DFT results

When the surface reaction MoOF3_ads → MoOF2_ads + F_ads on Mo(110) with 10.7 × 10¹⁴ cm⁻² of preadsorbed O (in-plane cell area 1.12 nm²) is calculated with harmonic transition-state theory on r²SCAN+rVV10//rev-vdW-DF2 (remark: the same calculation in rev-vdW-DF2 missed its lab check on clean surfaces' barriers; the layer rearranges into a higher form than its reference, and a lower one may exist; the layer has a lower arrangement that the search missed), the log10 of the forward rate coefficient in s⁻¹ at 200 °C is 4.4, the log10 of the forward rate coefficient in s⁻¹ at 300 °C is 5.9 and the log10 of the forward rate coefficient in s⁻¹ at 400 °C is 6.9.